compound; method; remark; result
S diffusion along the Σ7 (21-30)[0001] symmetric tilt grain boundary in hcp Ru; GGA-PBEsol; the same calculation in r2SCAN missed its lab check; diffusion activation energy along [0001], including any defect formation 1.37 eV
diffusion of F along the boundary of a Σ7 (321)[1̄11] symmetric tilt bicrystal of fcc Ir; RPBE; the same calculation in r2SCAN missed its lab check; "diffusion activation energy along [1̄11], including any defect formation 1.80 eV; diffusion activation energy along [14̄5], including any defect formation 2.13 eV; activation energy in the easiest direction minus the bulk value -1.01 eV; ΔQ + E_seg for the direction of lowest activation energy, with ΔQ = Q_gb − Q_bulk -2.54 eV"
Ag diffusion along the fcc Cu Σ3[11̄0](111) STGB; RPBE; the same calculation in r2SCAN missed its lab check; "diffusion activation energy along [11̄0], including any defect formation 1.53 eV; diffusion activation energy along [112̄], including any defect formation 1.53 eV; activation energy in the easiest direction minus the bulk value -0.03 eV; ΔQ + E_seg for the direction of lowest activation energy, with ΔQ = Q_gb − Q_bulk -0.03 eV"
Cl diffusion along the Σ7 (321)[-111] symmetric tilt grain boundary in bcc Mo; r²SCAN; this method missed its lab check; "diffusion activation energy along [1̄11], including any defect formation 0.65 eV; diffusion activation energy along [14̄5], including any defect formation 3.15 eV; activation energy in the easiest direction minus the bulk value -2.42 eV; ΔQ + E_seg for the direction of lowest activation energy, with ΔQ = Q_gb − Q_bulk -4.63 eV"